Simulation summary

Calculations on Zn3Te2Se (#9) with AMSET without the carriers' screening of phonons (r²SCAN's bands fitted to HSE06's, with spin-orbit coupling) yield a fraction of hole scattering due to polar phonons in the pure crystal at 600 K of 96 %, a thermoelectric power factor (PF) anisotropy ratio, best/worst axis, with hole doping optimized for the best axis (AMSET, T = 600 K) of 1.3, a (S²σ)_max for hole doping along the highest-PF axis (AMSET, T = 600 K) of 14.9 μW/(cm K²), a p-type conductivity at p = 10¹⁹ cm⁻³ and 600 K (AMSET) of 36 S/cm and an AMSET-calculated mobility at 600 K for a hole concentration of 10¹⁹ cm⁻³ of 23 cm²/Vs.
Calculations on rhombohedral Bi2Te3 (#166) (temperature: 600, bands: hse06, carriers: holes, doping: 19) with AMSET without the carriers' screening of phonons (r²SCAN's bands fitted to HSE06's, with spin-orbit coupling) yield a fraction of hole scattering due to polar phonons in the pure crystal at 600 K of 76 %, a 1/τ_POP (holes, pure crystal, 600 K) of 95.0 per ps and a thermoelectric power from AMSET for 10¹⁹ holes/cm³ at 600 K of 139 uV/K.
Calculations on Al2SiSe (#122) with AMSET without the carriers' screening of phonons (r²SCAN's bands fitted to HSE06's, with spin-orbit coupling) yield a fraction of hole scattering due to polar phonons in the pure crystal at 600 K of 89 %, a thermoelectric power factor (PF) anisotropy ratio, best/worst axis, with hole doping optimized for the best axis (AMSET, T = 600 K) of 1.2, a (S²σ)_max for hole doping along the highest-PF axis (AMSET, T = 600 K) of 44.6 μW/(cm K²), a p-type conductivity at p = 10¹⁹ cm⁻³ and 600 K (AMSET) of 33 S/cm and an AMSET-calculated mobility at 600 K for a hole concentration of 10¹⁹ cm⁻³ of 20 cm²/Vs.
Calculations on 15R-ZnS (#160) with AMSET without the carriers' screening of phonons (r²SCAN's bands fitted to HSE06's, with spin-orbit coupling) yield a fraction of hole scattering due to polar phonons in the pure crystal at 600 K of 96 %, a thermoelectric power factor (PF) anisotropy ratio, best/worst axis, with hole doping optimized for the best axis (AMSET, T = 600 K) of 2.4, a (S²σ)_max for hole doping along the highest-PF axis (AMSET, T = 600 K) of 12.9 μW/(cm K²), a p-type conductivity at p = 10¹⁹ cm⁻³ and 600 K (AMSET) of 10 S/cm and an AMSET-calculated mobility at 600 K for a hole concentration of 10¹⁹ cm⁻³ of 7 cm²/Vs.
With AMSET without the carriers' screening of phonons (r²SCAN's bands fitted to HSE06's, with spin-orbit coupling), we obtain for CdI2-type GeI2 (P-3m1) a fraction of hole scattering due to polar phonons in the pure crystal at 600 K of 89 %, a thermoelectric power factor (PF) anisotropy ratio, best/worst axis, with hole doping optimized for the best axis (AMSET, T = 600 K) of 2.1, a (S²σ)_max for hole doping along the highest-PF axis (AMSET, T = 600 K) of 9.1 μW/(cm K²), a p-type conductivity at p = 10¹⁹ cm⁻³ and 600 K (AMSET) of 5 S/cm and an AMSET-calculated mobility at 600 K for a hole concentration of 10¹⁹ cm⁻³ of 3 cm²/Vs.
Calculations on Ca4Ag2O7 (#14) with AMSET without the carriers' screening of phonons (r²SCAN's bands fitted to HSE06's, with spin-orbit coupling) yield a fraction of hole scattering due to polar phonons in the pure crystal at 600 K of 94 %, a thermoelectric power factor (PF) anisotropy ratio, best/worst axis, with hole doping optimized for the best axis (AMSET, T = 600 K) of 13.3, a (S²σ)_max for hole doping along the highest-PF axis (AMSET, T = 600 K) of 8.7 μW/(cm K²), a p-type conductivity at p = 10¹⁹ cm⁻³ and 600 K (AMSET) of 8 S/cm and an AMSET-calculated mobility at 600 K for a hole concentration of 10¹⁹ cm⁻³ of 5 cm²/Vs.
With AMSET without the carriers' screening of phonons (r²SCAN's bands fitted to HSE06's, with spin-orbit coupling), we obtain for HgZn3Se4 (#31) a fraction of hole scattering due to polar phonons in the pure crystal at 600 K of 97 %, a thermoelectric power factor (PF) anisotropy ratio, best/worst axis, with hole doping optimized for the best axis (AMSET, T = 600 K) of 1.1, a (S²σ)_max for hole doping along the highest-PF axis (AMSET, T = 600 K) of 6.8 μW/(cm K²), a p-type conductivity at p = 10¹⁹ cm⁻³ and 600 K (AMSET) of 13 S/cm and an AMSET-calculated mobility at 600 K for a hole concentration of 10¹⁹ cm⁻³ of 8 cm²/Vs.
With AMSET without the carriers' screening of phonons (r²SCAN's bands fitted to HSE06's, with spin-orbit coupling), we obtain for ThSe2 (#62) a fraction of hole scattering due to polar phonons in the pure crystal at 600 K of 99 %, a thermoelectric power factor (PF) anisotropy ratio, best/worst axis, with hole doping optimized for the best axis (AMSET, T = 600 K) of 1.2, a (S²σ)_max for hole doping along the highest-PF axis (AMSET, T = 600 K) of 11.2 μW/(cm K²), a p-type conductivity at p = 10¹⁹ cm⁻³ and 600 K (AMSET) of 18 S/cm and an AMSET-calculated mobility at 600 K for a hole concentration of 10¹⁹ cm⁻³ of 11 cm²/Vs.
With AMSET without the carriers' screening of phonons (r²SCAN's bands fitted to HSE06's, with spin-orbit coupling), we obtain for Mg2SeS (#115) a fraction of hole scattering due to polar phonons in the pure crystal at 600 K of 83 %, a thermoelectric power factor (PF) anisotropy ratio, best/worst axis, with hole doping optimized for the best axis (AMSET, T = 600 K) of 4.7, a (S²σ)_max for hole doping along the highest-PF axis (AMSET, T = 600 K) of 12.3 μW/(cm K²), a p-type conductivity at p = 10¹⁹ cm⁻³ and 600 K (AMSET) of 4 S/cm and an AMSET-calculated mobility at 600 K for a hole concentration of 10¹⁹ cm⁻³ of 2 cm²/Vs.
Calculations on chalcopyrite ZnSiAs2 (#122) with AMSET without the carriers' screening of phonons (r²SCAN's bands fitted to HSE06's, with spin-orbit coupling) yield a fraction of hole scattering due to polar phonons in the pure crystal at 600 K of 89 %, a thermoelectric power factor (PF) anisotropy ratio, best/worst axis, with hole doping optimized for the best axis (AMSET, T = 600 K) of 1.1, a (S²σ)_max for hole doping along the highest-PF axis (AMSET, T = 600 K) of 41.8 μW/(cm K²), a p-type conductivity at p = 10¹⁹ cm⁻³ and 600 K (AMSET) of 119 S/cm and an AMSET-calculated mobility at 600 K for a hole concentration of 10¹⁹ cm⁻³ of 74 cm²/Vs.
With AMSET without the carriers' screening of phonons (r²SCAN's bands fitted to HSE06's, with spin-orbit coupling), we obtain for wurtzite CdS (P63mc) a fraction of hole scattering due to polar phonons in the pure crystal at 600 K of 94 %, a thermoelectric power factor (PF) anisotropy ratio, best/worst axis, with hole doping optimized for the best axis (AMSET, T = 600 K) of 1.1, a (S²σ)_max for hole doping along the highest-PF axis (AMSET, T = 600 K) of 13.2 μW/(cm K²), a p-type conductivity at p = 10¹⁹ cm⁻³ and 600 K (AMSET) of 8 S/cm and an AMSET-calculated mobility at 600 K for a hole concentration of 10¹⁹ cm⁻³ of 5 cm²/Vs.
With AMSET without the carriers' screening of phonons (r²SCAN's bands fitted to HSE06's, with spin-orbit coupling), we obtain for ScInS3 (#36) a fraction of hole scattering due to polar phonons in the pure crystal at 600 K of 95 %, a thermoelectric power factor (PF) anisotropy ratio, best/worst axis, with hole doping optimized for the best axis (AMSET, T = 600 K) of 1.8, a (S²σ)_max for hole doping along the highest-PF axis (AMSET, T = 600 K) of 4.8 μW/(cm K²), a p-type conductivity at p = 10¹⁹ cm⁻³ and 600 K (AMSET) of 12 S/cm and an AMSET-calculated mobility at 600 K for a hole concentration of 10¹⁹ cm⁻³ of 8 cm²/Vs.
Calculations on Cu2Al2TeS3 (#5) with AMSET without the carriers' screening of phonons (r²SCAN's bands fitted to HSE06's, with spin-orbit coupling) yield a fraction of hole scattering due to polar phonons in the pure crystal at 600 K of 96 %, a thermoelectric power factor (PF) anisotropy ratio, best/worst axis, with hole doping optimized for the best axis (AMSET, T = 600 K) of 1.3, a (S²σ)_max for hole doping along the highest-PF axis (AMSET, T = 600 K) of 18.1 μW/(cm K²), a p-type conductivity at p = 10¹⁹ cm⁻³ and 600 K (AMSET) of 11 S/cm and an AMSET-calculated mobility at 600 K for a hole concentration of 10¹⁹ cm⁻³ of 7 cm²/Vs.
With AMSET without the carriers' screening of phonons (r²SCAN's bands fitted to HSE06's, with spin-orbit coupling), we obtain for Zn4SeS3 (#160) a fraction of hole scattering due to polar phonons in the pure crystal at 600 K of 94 %, a thermoelectric power factor (PF) anisotropy ratio, best/worst axis, with hole doping optimized for the best axis (AMSET, T = 600 K) of 30.8, a (S²σ)_max for hole doping along the highest-PF axis (AMSET, T = 600 K) of 5.2 μW/(cm K²), a p-type conductivity at p = 10¹⁹ cm⁻³ and 600 K (AMSET) of 17 S/cm and an AMSET-calculated mobility at 600 K for a hole concentration of 10¹⁹ cm⁻³ of 11 cm²/Vs.
Calculations on Ba3TaAs3O (#62) with AMSET without the carriers' screening of phonons (r²SCAN's bands fitted to HSE06's, with spin-orbit coupling) yield a fraction of hole scattering due to polar phonons in the pure crystal at 600 K of 97 %, a thermoelectric power factor (PF) anisotropy ratio, best/worst axis, with hole doping optimized for the best axis (AMSET, T = 600 K) of 14.6, a (S²σ)_max for hole doping along the highest-PF axis (AMSET, T = 600 K) of 3.1 μW/(cm K²), a p-type conductivity at p = 10¹⁹ cm⁻³ and 600 K (AMSET) of 7 S/cm and an AMSET-calculated mobility at 600 K for a hole concentration of 10¹⁹ cm⁻³ of 5 cm²/Vs.
Calculations on Sr2Ca2Sb2O (#139) with AMSET without the carriers' screening of phonons (r²SCAN's bands fitted to HSE06's, with spin-orbit coupling) yield a fraction of hole scattering due to polar phonons in the pure crystal at 600 K of 98 %, a thermoelectric power factor (PF) anisotropy ratio, best/worst axis, with hole doping optimized for the best axis (AMSET, T = 600 K) of 2.8, a (S²σ)_max for hole doping along the highest-PF axis (AMSET, T = 600 K) of 7.9 μW/(cm K²), a p-type conductivity at p = 10¹⁹ cm⁻³ and 600 K (AMSET) of 26 S/cm and an AMSET-calculated mobility at 600 K for a hole concentration of 10¹⁹ cm⁻³ of 16 cm²/Vs.
With AMSET without the carriers' screening of phonons (r²SCAN's bands fitted to HSE06's, with spin-orbit coupling), we obtain for PSe2 (#4) a fraction of hole scattering due to polar phonons in the pure crystal at 600 K of 91 %, a thermoelectric power factor (PF) anisotropy ratio, best/worst axis, with hole doping optimized for the best axis (AMSET, T = 600 K) of 4.4, a (S²σ)_max for hole doping along the highest-PF axis (AMSET, T = 600 K) of 11.8 μW/(cm K²), a p-type conductivity at p = 10¹⁹ cm⁻³ and 600 K (AMSET) of 9 S/cm and an AMSET-calculated mobility at 600 K for a hole concentration of 10¹⁹ cm⁻³ of 5 cm²/Vs.
Calculations on AgMg2GaS4 (#121) with AMSET without the carriers' screening of phonons (r²SCAN's bands fitted to HSE06's, with spin-orbit coupling) yield a fraction of hole scattering due to polar phonons in the pure crystal at 600 K of 92 %, a thermoelectric power factor (PF) anisotropy ratio, best/worst axis, with hole doping optimized for the best axis (AMSET, T = 600 K) of 2.7, a (S²σ)_max for hole doping along the highest-PF axis (AMSET, T = 600 K) of 6.6 μW/(cm K²), a p-type conductivity at p = 10¹⁹ cm⁻³ and 600 K (AMSET) of 1 S/cm and an AMSET-calculated mobility at 600 K for a hole concentration of 10¹⁹ cm⁻³ of 1 cm²/Vs.
With AMSET without the carriers' screening of phonons (r²SCAN's bands fitted to HSE06's, with spin-orbit coupling), we obtain for AgGaTeS (#9) a fraction of hole scattering due to polar phonons in the pure crystal at 600 K of 93 %, a thermoelectric power factor (PF) anisotropy ratio, best/worst axis, with hole doping optimized for the best axis (AMSET, T = 600 K) of 2.8, a (S²σ)_max for hole doping along the highest-PF axis (AMSET, T = 600 K) of 9.6 μW/(cm K²), a p-type conductivity at p = 10¹⁹ cm⁻³ and 600 K (AMSET) of 28 S/cm and an AMSET-calculated mobility at 600 K for a hole concentration of 10¹⁹ cm⁻³ of 17 cm²/Vs.
With AMSET without the carriers' screening of phonons (r²SCAN's bands fitted to HSE06's, with spin-orbit coupling), we obtain for Bi3AlS6 (#36) a fraction of hole scattering due to polar phonons in the pure crystal at 600 K of 96 %, a thermoelectric power factor (PF) anisotropy ratio, best/worst axis, with hole doping optimized for the best axis (AMSET, T = 600 K) of 3.0, a (S²σ)_max for hole doping along the highest-PF axis (AMSET, T = 600 K) of 12.0 μW/(cm K²), a p-type conductivity at p = 10¹⁹ cm⁻³ and 600 K (AMSET) of 4 S/cm and an AMSET-calculated mobility at 600 K for a hole concentration of 10¹⁹ cm⁻³ of 2 cm²/Vs.
With AMSET without the carriers' screening of phonons (r²SCAN's bands fitted to HSE06's, with spin-orbit coupling), we obtain for Cd4SiSe6 (#9) a fraction of hole scattering due to polar phonons in the pure crystal at 600 K of 97 %, a thermoelectric power factor (PF) anisotropy ratio, best/worst axis, with hole doping optimized for the best axis (AMSET, T = 600 K) of 2.4, a (S²σ)_max for hole doping along the highest-PF axis (AMSET, T = 600 K) of 8.3 μW/(cm K²), a p-type conductivity at p = 10¹⁹ cm⁻³ and 600 K (AMSET) of 6 S/cm and an AMSET-calculated mobility at 600 K for a hole concentration of 10¹⁹ cm⁻³ of 3 cm²/Vs.
Calculations on Ag2InAlO4 (P-3m1) with AMSET without the carriers' screening of phonons (r²SCAN's bands fitted to HSE06's, with spin-orbit coupling) yield a fraction of hole scattering due to polar phonons in the pure crystal at 600 K of 69 %, a thermoelectric power factor (PF) anisotropy ratio, best/worst axis, with hole doping optimized for the best axis (AMSET, T = 600 K) of 2.6, a (S²σ)_max for hole doping along the highest-PF axis (AMSET, T = 600 K) of 21.3 μW/(cm K²), a p-type conductivity at p = 10¹⁹ cm⁻³ and 600 K (AMSET) of 4 S/cm and an AMSET-calculated mobility at 600 K for a hole concentration of 10¹⁹ cm⁻³ of 3 cm²/Vs.
With AMSET without the carriers' screening of phonons (r²SCAN's bands fitted to HSE06's, with spin-orbit coupling), we obtain for Zn4TeS3 (#31) a fraction of hole scattering due to polar phonons in the pure crystal at 600 K of 95 %, a thermoelectric power factor (PF) anisotropy ratio, best/worst axis, with hole doping optimized for the best axis (AMSET, T = 600 K) of 2.0, a (S²σ)_max for hole doping along the highest-PF axis (AMSET, T = 600 K) of 8.2 μW/(cm K²), a p-type conductivity at p = 10¹⁹ cm⁻³ and 600 K (AMSET) of 13 S/cm and an AMSET-calculated mobility at 600 K for a hole concentration of 10¹⁹ cm⁻³ of 8 cm²/Vs.
Calculations on stannite CuZn2InS4 with AMSET without the carriers' screening of phonons (r²SCAN's bands fitted to HSE06's, with spin-orbit coupling) yield a fraction of hole scattering due to polar phonons in the pure crystal at 600 K of 96 %, a thermoelectric power factor (PF) anisotropy ratio, best/worst axis, with hole doping optimized for the best axis (AMSET, T = 600 K) of 1.0, a (S²σ)_max for hole doping along the highest-PF axis (AMSET, T = 600 K) of 17.7 μW/(cm K²), a p-type conductivity at p = 10¹⁹ cm⁻³ and 600 K (AMSET) of 15 S/cm and an AMSET-calculated mobility at 600 K for a hole concentration of 10¹⁹ cm⁻³ of 9 cm²/Vs.
With AMSET without the carriers' screening of phonons (r²SCAN's bands fitted to HSE06's, with spin-orbit coupling), we obtain for spinel Lu2CdSe4 a fraction of hole scattering due to polar phonons in the pure crystal at 600 K of 98 %, a thermoelectric power factor (PF) anisotropy ratio, best/worst axis, with hole doping optimized for the best axis (AMSET, T = 600 K) of 1.0, a (S²σ)_max for hole doping along the highest-PF axis (AMSET, T = 600 K) of 6.2 μW/(cm K²), a p-type conductivity at p = 10¹⁹ cm⁻³ and 600 K (AMSET) of 13 S/cm and an AMSET-calculated mobility at 600 K for a hole concentration of 10¹⁹ cm⁻³ of 8 cm²/Vs.
Calculations on Na2PtO2 (#71) with AMSET without the carriers' screening of phonons (r²SCAN's bands fitted to HSE06's, with spin-orbit coupling) yield a fraction of hole scattering due to polar phonons in the pure crystal at 600 K of 96 %, a thermoelectric power factor (PF) anisotropy ratio, best/worst axis, with hole doping optimized for the best axis (AMSET, T = 600 K) of 37.8, a (S²σ)_max for hole doping along the highest-PF axis (AMSET, T = 600 K) of 15.3 μW/(cm K²), a p-type conductivity at p = 10¹⁹ cm⁻³ and 600 K (AMSET) of 1 S/cm and an AMSET-calculated mobility at 600 K for a hole concentration of 10¹⁹ cm⁻³ of 1 cm²/Vs.
With AMSET without the carriers' screening of phonons (r²SCAN's bands fitted to HSE06's, with spin-orbit coupling), we obtain for ZnAlSbTe (#160) a fraction of hole scattering due to polar phonons in the pure crystal at 600 K of 88 %, a thermoelectric power factor (PF) anisotropy ratio, best/worst axis, with hole doping optimized for the best axis (AMSET, T = 600 K) of 1.3, a (S²σ)_max for hole doping along the highest-PF axis (AMSET, T = 600 K) of 19.9 μW/(cm K²), a p-type conductivity at p = 10¹⁹ cm⁻³ and 600 K (AMSET) of 78 S/cm and an AMSET-calculated mobility at 600 K for a hole concentration of 10¹⁹ cm⁻³ of 48 cm²/Vs.
Calculations on Ag2GeSe2S (Cmc21) with AMSET without the carriers' screening of phonons (r²SCAN's bands fitted to HSE06's, with spin-orbit coupling) yield a fraction of hole scattering due to polar phonons in the pure crystal at 600 K of 87 %, a thermoelectric power factor (PF) anisotropy ratio, best/worst axis, with hole doping optimized for the best axis (AMSET, T = 600 K) of 2.5, a (S²σ)_max for hole doping along the highest-PF axis (AMSET, T = 600 K) of 9.5 μW/(cm K²), a p-type conductivity at p = 10¹⁹ cm⁻³ and 600 K (AMSET) of 14 S/cm and an AMSET-calculated mobility at 600 K for a hole concentration of 10¹⁹ cm⁻³ of 8 cm²/Vs.
With AMSET without the carriers' screening of phonons (r²SCAN's bands fitted to HSE06's, with spin-orbit coupling), we obtain for Pb2P2Se6 (P21/c) a fraction of hole scattering due to polar phonons in the pure crystal at 600 K of 97 %, a thermoelectric power factor (PF) anisotropy ratio, best/worst axis, with hole doping optimized for the best axis (AMSET, T = 600 K) of 1.4, a (S²σ)_max for hole doping along the highest-PF axis (AMSET, T = 600 K) of 4.1 μW/(cm K²), a p-type conductivity at p = 10¹⁹ cm⁻³ and 600 K (AMSET) of 2 S/cm and an AMSET-calculated mobility at 600 K for a hole concentration of 10¹⁹ cm⁻³ of 1 cm²/Vs.
With AMSET without the carriers' screening of phonons (r²SCAN's bands fitted to HSE06's, with spin-orbit coupling), we obtain for La2N2S (#15) a fraction of hole scattering due to polar phonons in the pure crystal at 600 K of 95 %, a thermoelectric power factor (PF) anisotropy ratio, best/worst axis, with hole doping optimized for the best axis (AMSET, T = 600 K) of 32.4, a (S²σ)_max for hole doping along the highest-PF axis (AMSET, T = 600 K) of 37.2 μW/(cm K²), a p-type conductivity at p = 10¹⁹ cm⁻³ and 600 K (AMSET) of 14 S/cm and an AMSET-calculated mobility at 600 K for a hole concentration of 10¹⁹ cm⁻³ of 9 cm²/Vs.
Calculations on Zn2Si2SbAs3 (C2) (temperature: 600, bands: hse06, carriers: holes, doping: 19) with AMSET without the carriers' screening of phonons (r²SCAN's bands fitted to HSE06's, without spin-orbit coupling) yield a fraction of hole scattering due to polar phonons in the pure crystal at 600 K of 83 %, a 1/τ_POP (holes, pure crystal, 600 K) of 24.5 per ps, a p-type conductivity at p = 10¹⁹ cm⁻³ and 600 K (AMSET) of 141 S/cm and a thermoelectric power from AMSET for 10¹⁹ holes/cm³ at 600 K of 399 uV/K.
With AMSET without the carriers' screening of phonons (r²SCAN's bands fitted to HSE06's, with spin-orbit coupling), we obtain for NbSe2Cl2 (P-1) a fraction of hole scattering due to polar phonons in the pure crystal at 600 K of 91 %, a thermoelectric power factor (PF) anisotropy ratio, best/worst axis, with hole doping optimized for the best axis (AMSET, T = 600 K) of 9.9, a (S²σ)_max for hole doping along the highest-PF axis (AMSET, T = 600 K) of 6.2 μW/(cm K²), a p-type conductivity at p = 10¹⁹ cm⁻³ and 600 K (AMSET) of 3 S/cm and an AMSET-calculated mobility at 600 K for a hole concentration of 10¹⁹ cm⁻³ of 2 cm²/Vs.